Calculated properties

1. Sb4SSe2Te3, sheet: GGA-PBE (remark: doubtful) IP 5.20 eV
2. Sr2HfZrO6 in I4/m, (100) surface, 8.6 Å film: GGA-PBEsol IP 5.88 eV
3. H-LaBO<sub>3</sub>(010) surface in P2<sub>1</sub>/m, No. 11, thickness t = 5.1 Å: PBE+D4 IP 6.53 eV
4. Ga<sub>4</sub>Te<sub>2</sub>SeS, freestanding sheet: PBEsol+D3 (remark: doubtful) IP 5.58 eV
5. monoclinic ordered MoSe<sub>0.5</sub>S<sub>1.5</sub> in Cm, No. 8, freestanding sheet, 2L: PBE+D3(BJ) (remark: doubtful) IP 4.89 eV
6. GaSe, freestanding sheet: revPBE+D3(BJ) IP 5.56 eV
7. ZrS2, neutral S-on-Zr antisite in a sheet, 36-atom cell: HSE (remark: doubtful) IP 6.94 eV
8. Ca2Si in Fm-3m, (111) surface, 16.6 Å film: GGA-PBEsol IP 2.85 eV
9. monoclinic AgAsO<sub>2</sub>(001) surface in C2, No. 5, thickness t = 12.6 Å: r²SCAN IP 5.25 eV
10. monoclinic ordered GaTe<sub>0.25</sub>Se<sub>0.75</sub> in P2/m, No. 10, freestanding sheet, 2L: PBE+D3(BJ) IP 5.42 eV
11. monoclinic MoSSe in C2/m, No. 12, freestanding sheet, 2L: r2SCAN+rVV10 IP 5.42 eV
12. GeSe, sheet: LDA IP 4.40 eV
13. monoclinic ZrO<sub>2</sub>(010) surface in P2<sub>1</sub>/c, No. 14, thickness t = 7.8 Å: HSE06@PBE IP 4.84 eV
14. rhombohedral ordered AlAs<sub>0.5</sub>Sb<sub>0.5</sub>(11-20) surface in R3m, No. 160, thickness t = 4.2 Å: GGA-PBEsol IP 5.28 eV
15. In2O3 in Pbcn, (100) surface, 8.0 Å film: GGA-PBEsol IP 5.86 eV [experimental value: In2O3 (Ia-3): ionisation energy 8.15 eV]
16. monoclinic BaPSe<sub>3</sub>(010) surface in P2<sub>1</sub>/c, No. 14, thickness t = 8.1 Å: PW91 IP 4.47 eV
17. InGaS3 in R32, (10-10) surface, 7.4 Å film: PBE+D4 IP 6.15 eV
18. Pb3SnI8, sheet: PBE+D3 IP 5.91 eV
19. Mo2SSe3 in Cm, sheet, 1 layer: PBE+D3(BJ) (remark: doubtful) IP 5.25 eV
20. monoclinic BiSbBr<sub>6</sub> in C2, No. 5, freestanding sheet, 2L: vdW-DF-cx IP 6.80 eV
21. ordered Sb<sub>2</sub>S<sub>1.5</sub>Te<sub>1.5</sub>, freestanding sheet: SCAN IP 5.43 eV
22. α-quartz GeO<sub>2</sub>(0001) surface, thickness t = 5.7 Å: PBE0@PBE IP 9.88 eV
23. monoclinic ordered Ge<sub>0.4</sub>Si<sub>0.6</sub>(001) surface in C2/m, No. 12, H-terminated 16.0 Å slab: r²SCAN IP 4.86 eV
24. wurtzite AlP in P63mc, (10-10) surface, 13.5 Å film: HSE IP 6.15 eV